Within r²SCAN, Si at the (11-22)[1-100] symmetric tilt boundary in hexagonal close-packed Ru (substitutional at Ru site, 1.06 solute atoms/nm²) is found to have a d_min(Si-Ru) of 2.49 Å, a QTAIM (Bader) atomic charge of the Si solute of 0.38 e and an expansion normal to the boundary relative to the clean boundary of -0.01 Å.
Within r2SCAN+rVV10, Zn-doped Al0.67Sc0.33N in the planar-constrained layered hexagonal phase (18.8% cation substitution, compensating vacancies at 6.25% of N sites) (fully relaxed, single Al23Sc16Zn9N45 SQS) is found to have an average effective coordination number of N of 4.5 and an average bond distance of N to its bonded neighbors of 2.016 Å.
The reaction CoCp2 → Co(C5H5)* + C5H5* (CoCp2 = bis(cyclopentadienyl)cobalt) at a full inhibitor layer of acetylacetone (enol) (bound by Hacac → C5H7O2* + ½ H2; 2.7 per nm²) on clean Cu(111) (at a gas pressure of 10 Pa, in a 1.48 nm² simulation cell) was studied in transition-state theory on r2SCAN+rVV10 (remark: not checked against measurements; a spectator ligand has slipped on or left its metal; from a constrained structure, not a true saddle; the inhibitors move aside, over an unknown barrier; with estimated vibrations), where its Arrhenius activation energy of the reaction from the adsorbed state at 250 °C equals 1.30 eV, its base-10 logarithm of the Arrhenius A factor for reaction from the adsorbed precursor state in s⁻¹ at 250 °C equals 12.7, its log10 of the rate constant from the adsorbed state in s⁻¹ at 250 °C equals 0.2, its log10 kr (reverse reaction, kr in s⁻¹) at 250 °C equals 2.5 and its log10(r_fwd / s⁻¹) per site at 250 °C, reverse reaction neglected equals -6.1.
The N vacancy (V_{N}) in β-silicon nitride (N site in a shell of 3 Si, mean radius 1.74 Å, charge states -2 and -3 with net moments of 1 μB and 0 μB respectively) was studied in r²SCAN (remark: this method missed its lab check), where its trap level Et − Ev (2-/3-) equals 4.81 eV and its trap depth Ec − Et (2-/3-) equals 0.17 eV.
The reaction (O)2HfCl2* + H2O → (O)2HfCl(OH)* + HCl (co-reactant's ligand exchange; following O-H* + HfCl4 → O-HfCl3* + HCl and then O-H* + O-HfCl3* → (O)2HfCl2* + HCl; the grafted Hf is bonded to two O of the surface) on hydroxylated m-HfO2(-111) with 2.3 terminal and 2.3 bridging OH groups per nm² (A = 1.31 nm² per surface cell) was studied in RPBE//r2SCAN+rVV10 (remark: not checked against measurements; the reference surface relaxed to a lower form), where its ΔE_ads before reaction (negative if bound) equals -0.86 eV, its reaction energy after desorption of the gaseous product, relative to the separated reactants equals 0.43 eV, its reaction energy at the most stable site found, from separated reactants to separated products equals 0.15 eV, its reaction energy excluding product desorption (separated reactants to adsorbed products) equals 0.39 eV and its product desorption energy equals 0.04 eV.
MoZn7 (Fm-3m) was studied in r2SCAN+rVV10//rev-vdW-DF2 (remark: not checked against measurements), where its harmonic formation free energy at 200 °C equals 0.000 eV per atom, its harmonic formation free energy at 300 °C equals 0.003 eV per atom and its harmonic formation free energy at 400 °C equals 0.006 eV per atom.
the reaction CH3CH2CH3* → CH3CHCH3* + H* on Ni/Si-terminated NiSi(111) was studied in RPBE//rev-vdW-DF2 (remark: the reactant is unbound in this method, so this means little), where its forward activation barrier from the adsorbed reactant equals 1.36 eV.
the junction of (110)-oriented bcc Mo with (111)-oriented fcc Ir (stacking from bottom to top, 14:15 coincidence cell, strain ≤ 1.1%, close-packed rows rotated by 11° from one crystal to the next) was studied in PBEsol (remark: the same calculation in r2SCAN missed its lab check; an idealized interface), where its adhesion work of Ir atop Mo equals 5.44 J/m^2.
A Zr atom (bonded to 6 O at 2.03 to 2.23 Å; 2.5 Å from the defect's centre; 1.0 Å into the orthorhombic Hf0.5Zr0.5O2 from the interface) at an O vacancy (charge 0; 0.3 Å into the orthorhombic Hf0.5Zr0.5O2 from the interface) in a stack of orthorhombic Hf0.5Zr0.5O2(100) on amorphous SiO2 was studied in HSE06 ΔSCF (remark: atoms' shifts narrowly missed their lab check; one small model of the interface; the alloy is an ordered stand-in), where its change in the same atom's Zr 3d binding energy on introducing the defect equals -0.32 eV.
Si on the Ga site neighboring a H interstitial defect (Si_{Ga}–H_{i}) in monoclinic gallia (Ga site (4 × O, 1.84–1.87 Å), q = 0) was studied in r²SCAN (remark: such values missed their lab check, which had only other elements), where its Ga 2p initial-state CLS (binding-energy scale, perfect-crystal reference) of one atom at a distance of 2.1 Å from the defect centre equals -0.16 eV, its initial-state EB(defective) − EB(pristine) for Ga 2p, averaged over 2 atoms 2.9 Å from the defect center equals 0.10 eV, its Ga 2p initial-state CLS (binding-energy scale, perfect-crystal reference) of one atom at a distance of 3.2 Å from the defect centre equals 0.13 eV, its Ga 2p initial-state CLS (binding-energy scale, perfect-crystal reference) of one atom at a distance of 3.6 Å from the defect centre equals 0.03 eV, its Ga 2p initial-state CLS (binding-energy scale, perfect-crystal reference) of one atom at a distance of 3.7 Å from the defect centre equals 0.00 eV and its Ga 2p initial-state CLS (binding-energy scale, perfect-crystal reference) of one atom at a distance of 3.8 Å from the defect centre equals 0.16 eV.
ζ-Fe2N-type divanadium carbide (r²SCAN meta-GGA geometry, axes labelled b, c, a from longest to shortest) was studied in r2SCAN + Boltzmann transport with a constant mean free path (remark: this method missed its lab check), where its initial slope dρ_H/dB of the ordinary Hall resistivity for B ∥ a at 295 K (negative if electron-like) equals 8.29 ×10⁻¹⁰ m³/C, its low-field ordinary Hall constant at 295 K for a field applied along the b direction (positive if hole-like) equals 2.06 ×10⁻¹⁰ m³/C, its ordinary weak-field Hall coefficient at 295 K with the field along the c axis (negative for electron-like carriers) equals 5.01 ×10⁻¹⁰ m³/C and its direction-averaged ordinary low-field Hall coefficient RH at 295 K (negative for electrons) equals 5.12 ×10⁻¹⁰ m³/C.
Within PBEsol, a N substitutional neighboring a S substitutional (N_{Ge}–S_{Ge}) in germanium (trigonal C_3v center with net charge +1, cell parameters taken from experiment) is found to have an average distance between the defect N and its 3 neighbouring Ge atoms in a supercell of 64 lattice sites sampled at a single k-point of 1.944 Å and an average distance between the defect S and its 3 neighbouring Ge atoms in a supercell of 64 lattice sites sampled at a single k-point of 2.405 Å.
the product-side complex on the gas-phase abstraction pathway from WO2Cl2 + H to WO2Cl + HCl (doublet spin state) was studied in ωB97M-V//ωB97X-D3(BJ) (remark: not checked against measurements; strong spin-orbit coupling is left out), where its ΔH(298 K) relative to separated reactants equals -26.1 kJ mol⁻¹.
Within r²SCAN, platinum (Fm-3m) (under (111)[1-10] shear, all other stress components relaxed) (remark: a lower, probably false magnetic state was set aside; so low a stress is rough, and there may be a later peak; sensitive to the electronic smearing) is found to have a τ_true at shear strain γ = 7% of 1.01 GPa.
A surface Si atom (bonded to F and 2 O, and to C of the adsorbate; 1.2 Å below the adsorbate-free surface's top heavy atom) beside reacted AlMe2Cl (split into CH3AlCl (on O) and CH3 (on Si)) on amorphous SiO2 surface at a coverage of 4.1 F atoms per nm² (adsorption density 0.69 nm⁻²) was studied in HSE06 ΔSCF on r2SCAN+rVV10 geometries (remark: its lab check passed, but had no case like this; one small patch, and a learned potential made the glass; the surface is metastable, as it has a lower form; other products may be lower), where its BE(Si 2p3/2) relative to E_vac of the surface prior to adsorption (single-line experimental calibration) equals 109.09 eV and its ΔBE(Si 2p3/2) vs. the substrate peak equals -0.48 eV.
anatase TiO2 co-doped with 1 Al substituting for Ti and 1 interstitial Li per 16 formula units (energetically preferred among sampled configurations, mechanically free, C2 structure) was studied in r2SCAN+rVV10 (remark: not checked against measurements), where its VBM O fraction equals 0.97 and its Ti character of the CBM equals 0.97.
The reaction Ru(EtCp)2 → C14H17Ru* + H* (by C-H scission; Ru(EtCp)2 = bis(ethylcyclopentadienyl)ruthenium) at a full inhibitor layer of 3-hexyne (bound by hexyne → C6H9* + ½ H2; 3.3 per nm²), less one molecule per cell, on bare Mo(110) (1.54 nm² cell) was studied in r2SCAN+rVV10, where its reacting C···H separation at the transition state equals 1.52 Å, its reacting H···Mo separation at the transition state equals 1.89 Å and its reacting C···Mo separation at the transition state equals 2.84 Å.
Within rev-vdW-DF2//r2SCAN+rVV10, the reaction MgCl2* + CO(g) → MgCl2(CO)* at a top Mg atom (originally bonded to 5 O) on clean MgO(100) (surface area of 1.41 nm² per cell) (remark: not checked against measurements; a state may be metastable) is found to have a ligand uptake energy (negative = exothermic) of 0.16 eV.
Ir on the Co site (Ir_{Co}) in cobalt disilicide (Fm-3m) was studied in r²SCAN (remark: not checked against measurements), where its defect formation energy relative to the lowest-energy Ir site at the Co-rich limit where a native defect becomes spontaneous equals 0.00 eV, its defect formation energy relative to the lowest-energy Ir site at the Si-rich limit where a native defect becomes spontaneous equals 0.00 eV and its formation energy relative to the most stable Ir site, at the midpoint of the chemical potential range equals 0.00 eV.
A C atom (in C8H13Pt; bonded to 3 H and Pt) of reacted Pt(MeCp)Me3 (split into C8H13Pt (on W) and CH3 (on W)) on clean W(110) (adsorption density 0.88 nm⁻²) was studied in r2SCAN ΔSCF on r2SCAN+rVV10 geometries (remark: not checked against measurements; other products may be lower), where its ΔBE(C 1s) vs. C bonded to 3 H and Pt in MeCpPtMe3(g), after adding the work function Φ of the adsorbate-free surface equals -1.10 eV, its initial-state part of the C 1s shift (relative to C bonded to 3 H and Pt in gaseous Pt(MeCp)Me3, after adding the adsorbate-free surface's work function) equals 1.08 eV and its final-state (screening) part of the C 1s shift (relative to C bonded to 3 H and Pt in gaseous Pt(MeCp)Me3, after adding the adsorbate-free surface's work function) equals -2.18 eV.
Within HSE06 on r2SCAN geometries, an O atom (neighbours Ga at 1.86 Å (which has 4 O), In at 2.14 Å (6 O), In at 2.19 Å (6 O), In at 2.39 Å (4 O); 3.27 Å from the defect) at an O vacancy holding one H (charge -1; as H on metal; the missing O was bonded to 2 In and 2 Zn; nearest metals Zn at 2.0 Å, In at 2.3 Å, In at 2.4 Å, Ga at 2.5 Å and Zn at 2.6 Å) in amorphous In-Ga-Zn oxide (In:Ga:Zn = 3:1:1) (remark: such values missed their lab check; a learned potential made the glass; it may ionize in a larger cell; metals trap two of the electrons, and in HSE06 such forms are almost never as stable as charge +1) is found to have a C_Q (e²qQ/h) of ¹⁷O of 2.96 MHz and a ηQ of 0.75.
N_O in amorphous In-Zn oxide (In:Zn = 1:1) (EF = EC, relative to ½N2 and ½O2, O site with In neighbors at 2.08, 2.09, 2.26 and 2.33 Å in the pristine host) was studied in HISS (remark: a learned potential made the glass; not checked against measurements, and a related check on crystals missed; a single hole may be bound too weakly; one site in one model), where its defect formation energy E^f[X^q] for q = 0 equals 5.25 eV.
Within ωB97M-V//ωB97X-D3(BJ), the Au–Br bond in gas-phase AuBr (remark: not checked against measurements; includes a large, rough spin-orbit shift) is found to have a bond dissociation energy (BDE) at 0 K of 2.55 eV.
Within ωB97M-V//ωB97X-D3(BJ), the gas-phase dissociation BHCl2 → BHCl + Cl (remark: not checked against measurements) is found to have a bond dissociation energy (BDE) at 0 K of 5.29 eV.
Within CCSD(T)//ωB97X-D3(BJ), the gas-phase dissociative ionization e⁻ + HfCl2(NMe2) → HfCl(NMe2) + Cl⁺ + 2 e⁻ (remark: not checked against measurements; the spin-orbit correction may lower a closed shell slightly too much) is found to have a thermodynamic threshold (T = 0 K) of 17.98 eV.
Within r2SCAN + Boltzmann transport with a constant relaxation time, HfRuSi (Ima2) (r2SCAN-relaxed structure, c < a < b) (remark: this method missed its lab check on Hall coefficients for a constant mean free path; so anisotropic that a polycrystal's value can lie far from the mean) is found to have an initial slope dρ_H/dB of the ordinary Hall resistivity for B ∥ a at 295 K (negative if electron-like) of 6.91 ×10⁻¹⁰ m³/C, a low-field ordinary Hall constant at 295 K for a field applied along the b direction (positive if hole-like) of 4.05 ×10⁻¹⁰ m³/C, an ordinary weak-field Hall coefficient at 295 K with the field along the c axis (negative for electron-like carriers) of -3.31 ×10⁻¹⁰ m³/C and a direction-averaged ordinary low-field Hall coefficient RH at 295 K (negative for electrons) of 2.55 ×10⁻¹⁰ m³/C.
Within HISS, an O vacancy plus added NH near the interface between amorphous SiO2 and the amorphous InGaZnO4 beneath it (1.2 Å from interface 2 on the amorphous InGaZnO4 side) (remark: one site in one model; a metastable level in HSE06; the passivant doesn't stay bonded at the defect; the same calculation in HSE06 missed its lab check) is found to have a thermodynamic transition level ε(+2/+1) relative to the valence band maximum of amorphous InGaZnO4 of 2.23 eV.
Within binary-encounter-Bethe (BEB) theory on Hartree-Fock orbitals with an ωB97M-V threshold, gaseous InCl2(NMe2) (name: dichloro(dimethylamido)indium) (remark: not checked against measurements) is found to have a σ_ion (total, electron impact, 70 eV) of 17.1 Å², a σ_ion (total, electron impact, 100 eV) of 16.8 Å², a σ_ion (total, electron impact, 200 eV) of 13.5 Å², a σ_ion (total, electron impact, 500 eV) of 8.06 Å² and a σ_ion (total, electron impact, 1000 eV) of 4.93 Å².
Within PBEsol + Landauer transport, cobalt on the Al sublattice at the Σ3 (111)[1-10] symmetric tilt grain boundary in RuAl with the CsCl structure (solute coverage of 6.49 nm⁻²) (remark: the same calculation in r2SCAN missed its lab check on pure metals' clean boundaries; what a magnetic solute adds depends strongly on the functional; may not be converged; its magnetic state is unsure) is found to have an increase in resistance-area product over the clean boundary of 0.64 fΩ m², a Sharvin-corrected specific resistance of 2.14 fΩ m², a mean electron reflection probability of 74.8 % and a Landauer conductance divided by cross-sectional area of 0.3497 ×10¹⁵ S/m².
Zn-Zr co-doped wurtzite AlN with 8.33% Zn and 8.33% Zr on the cation sites ((0001) film, in-plane biaxial strain -2%, a single quasi-random Al40Zn4Zr4N48 configuration) was studied in r2SCAN+rVV10 (remark: not checked against measurements), where its unit-cell parameter a equals 3.101 Å and its lattice constant c equals 5.082 Å.
the gas-phase reaction Si(CH3)3(OCH3) + Si(NH2)(OSiH3)3 → Si(CH3)3(NHSi(OSiH3)3) + CH3OH (second reactant: a molecular model of an amino group on oxide; surface modeled: silicon oxynitride) was studied in transition-state theory with Eckart tunneling on ωB97M-V//ωB97X-D3(BJ) (remark: not checked against measurements), where its log10 of the high-pressure-limit rate constant (cm³ molecule⁻¹ s⁻¹) at 100 °C equals -37.8, its log10 of the high-pressure-limit rate constant (cm³ molecule⁻¹ s⁻¹) at 200 °C equals -33.8, its log10 of the high-pressure-limit rate constant (cm³ molecule⁻¹ s⁻¹) at 300 °C equals -31.1 and its log10 of the high-pressure-limit rate constant (cm³ molecule⁻¹ s⁻¹) at 400 °C equals -29.2.
Within HSE06 on r2SCAN geometries, an O atom (bonded to 2 In and 1 Ga at 1.81 to 2.17 Å) in amorphous InGaZnO_x (In/Ga/Zn molar ratio 2/2/1) (quenched, defect-free, sample ID 3) (remark: such values missed their lab check; a learned potential made the glass) is found to have a C_Q (e²qQ/h) of ¹⁷O of 4.30 MHz.